First-principles data

With DFT (r2SCAN), we obtain for a Te dopant on a S site (Te_S) in trigonal Rb1 S1 Tl1 (space group P3m1) (1 in 9) a substitution energy E_sub of 0.1 eV.

Calculations on a N dopant on a C site (N_C) in hexagonal Al1 C2 Ru1 Zr4 (space group P-6m2) (1 in 8) with DFT-PBEsol yield a substitution energy E_sub of -2.2 eV.

With DFT (r2SCAN), we obtain for a La dopant on a Sr site (La_Sr) (site 2 of 2) in monoclinic Al3 Sr2 Zn1 (space group Cm) (1 in 8) a substitution energy E_sub of -0.7 eV.

With hybrid DFT (HSE06), we obtain for Y substituting for La (15-fold site) in La4Pd2Sn5 (space group C2/m) (1 in 12) a substitution energy E_sub of 0.4 eV.

With r2SCAN+rVV10, we obtain for an In dopant on a Si site (In_Si) (next to 6 Pd and 3 Sc) in orthorhombic Hf1 Pd4 Sc1 Si2 (space group Amm2) (1 in 8) (remark: doubtful: it includes the strain energy of another functional's geometry) a substitution energy E_sub of 1.1 eV.

Calculations on a P dopant on a Si site (P_Si) in orthorhombic C1 Ge1 Si1 Sn1 (space group Pmc2_1) (1 in 8) with hybrid DFT (HSE06) yield a substitution energy E_sub of 1.0 eV.

With DFT (r2SCAN), we obtain for I substituting for Se (site 2 of 4) in Pb7Se4Te3 (space group Cm) (1 in 12) (remark: doubtful: it includes the strain energy of another functional's geometry) a substitution energy E_sub of 0.7 eV.

Calculations on a Ga dopant on a Nb site (Ga_Nb) in A15 Nb3Te (1 in 24) with r2SCAN+D3(BJ)-ATM (remark: doubtful) yield a substitution energy E_sub of 1.6 eV.

With hybrid DFT (HSE06), we obtain for a Se dopant on a Cl site (Se_Cl) in hexagonal Cd1 Cl3 Fr1 (space group P6_3/mmc) (1 in 18) (remark: doubtful: it includes the strain energy of another functional's geometry) a substitution energy E_sub of 2.6 eV.

With PET-OMat-S (machine-learned potential), we obtain for a Bi dopant on a Sn site (Bi_Sn) in rhombohedral Ca4 Ge1 N8 Sn3 (space group R-3m) (1 in 6) a substitution energy E_sub of 2.4 eV.

Calculations on Sn substituting for Al in Pd2CuAl4 (space group P4/mmm) (1 in 16) with hybrid DFT (HSE06) (remark: doubtful: it includes the strain energy of another functional's geometry) yield a substitution energy E_sub of 0.9 eV.

With MACE-MPA-0 (machine-learned potential), we obtain for an Al dopant on a Si site (Al_Si) in tetragonal Ca1 Fe2 Si2 (space group I4/mmm) (1 in 10) a substitution energy E_sub of 1.3 eV.

With DFT-PBEsol, we obtain for a Mg dopant on an In site (Mg_In) (site 5 of 7) in monoclinic In7 P6 Sb1 (space group Cm) (1 in 21) a substitution energy E_sub of -0.4 eV.

With hybrid DFT (HSE06), we obtain for a Ga dopant on a Zn site (Ga_Zn) in monoclinic As1 H1 Rb2 Zn1 (space group P2_1/m) (1 in 6) a substitution energy E_sub of 0.6 eV.

With SevenNet-l3i5 (machine-learned potential), we obtain for an Al dopant on a Zn site (Al_Zn) (next to 4 Te) in orthorhombic S1 Te2 Zn3 (space group C222) (1 in 12) a substitution energy E_sub of 0.1 eV.

With DFT (LDA), we obtain for Al substituting for Ga (site 3 of 4) in Ga4TeSe3 (space group Pmn21) (1 in 16) (remark: doubtful: it includes the strain energy of another functional's geometry) a substitution energy E_sub of -0.3 eV.

Calculations on Ag substituting for Au (7-fold site) in YScAu2Ge2 (space group P3m1) (1 in 8) with rev-vdW-DF2 (remark: doubtful: it includes the strain energy of another functional's geometry) yield a substitution energy E_sub of 0.7 eV.

Calculations on an O dopant on a S site (O_S) (site 2 of 3) in monoclinic S5 Sc6 Se1 (space group C2/m) (1 in 20) with DFT-PBEsol yield a substitution energy E_sub of -0.7 eV.

With HSE06+D3(BJ), we obtain for P substituting for Se (site 4 of 4) in ZrSnSe4 (space group Cmc21) (1 in 24) (remark: doubtful: it includes the strain energy of another functional's geometry) a substitution energy E_sub of 1.5 eV.

Calculations on a Br dopant on a Te site (Br_Te) (site 7 of 7) in trigonal Bi3 Sb3 Se2 Te7 (space group P3m1) (1 in 21) with vdW-DF2 (remark: doubtful: it includes the strain energy of another functional's geometry) yield a substitution energy E_sub of -1.1 eV.

Calculations on Li substituting for Pt in Ba3PtO4 (space group I4/mmm) (1 in 4) with mBEEF (remark: doubtful: it includes the strain energy of another functional's geometry) yield a substitution energy E_sub of -0.3 eV.

Calculations on a Ca dopant on a Pb site (Ca_Pb) (site 2 of 2) in orthorhombic O4 Pb3 (space group Pbam) (1 in 12) with r2SCAN+rVV10 (remark: doubtful: it includes the strain energy of another functional's geometry) yield a substitution energy E_sub of -3.7 eV.

Calculations on an Ag dopant on a Ru site (Ag_Ru) in tetragonal C1 Ga2 Ru2 Y1 (space group P4/mmm) (1 in 8) with PET-OMat-S (machine-learned potential) yield a substitution energy E_sub of 2.5 eV.

Calculations on Y substituting for In (11-fold site) in Pt2In3 (space group P-3m1) (1 in 18) with DFT-PBEsol (remark: doubtful) yield a substitution energy E_sub of -1.4 eV.

Calculations on a Hg dopant on a Cu site (Hg_Cu) in orthorhombic Ca1 Cu1 La1 Te3 (space group Cmcm) (1 in 6) with vdW-DF-C09 (remark: doubtful: it includes the strain energy of another functional's geometry) yield a substitution energy E_sub of 0.6 eV.

With DFT-PBEsol, we obtain for an As dopant on a Ge site (As_Ge) (next to 2 Ge and 2 Sn) in monoclinic Ge1 Sn1 (space group Cm) (1 in 18) a substitution energy E_sub of 0.2 eV.

Calculations on a Cd dopant on a Co site (Cd_Co) in tetragonal Co1 Fe1 Mn2 N4 (space group I-4) (1 in 4) with DFT (r2SCAN) yield a substitution energy E_sub of 2.0 eV.

With DFT (r2SCAN), we obtain for a Si dopant on a P site (Si_P) (site 6 of 7) in rhombohedral Al3 As1 In5 P7 (space group R3m) (1 in 28) a substitution energy E_sub of 1.8 eV.

With DFT (r2SCAN), we obtain for a vanadium dopant on a Nb site in cubic F6 Nb1 Pb1 (space group Fm-3m) (1 in 4) (remark: doubtful: the cells may differ in a second way, such as a distortion that only some of them made, so their differences needn't come from the stated change) a substitution energy E_sub of -2.2 eV.

With DFT (r2SCAN), we obtain for Ge substituting for P in Al5PSb4 (space group Cm) (1 in 5) (remark: doubtful) a substitution energy E_sub of 1.7 eV.

With r2SCAN+rVV10, we obtain for a Ni dopant on an In site (Ni_In) in a sheet of Ga1 In1 Te2 (1 in 9) (remark: doubtful: it includes the strain energy of another functional's geometry) a substitution energy E_sub of 1.9 eV.

With PET-MAD-S 1.6 (machine-learned potential), we obtain for Au substituting for Nb in Nb3Ir (space group Pm-3n) (1 in 24) a substitution energy E_sub of 0.5 eV.